According to PBEsol ΔSCF on r2SCAN+rVV10 geometries, a C atom (bonded to H and 2 C; one of 5 alike) of intact adsorbed aniline on bare Cu(111) (coverage 1.14 per nm²) (remark: its lab check passed, but had no case like this) has a C 1s BE (vs. E_F, one-point calibration to experiment) of 284.58 eV.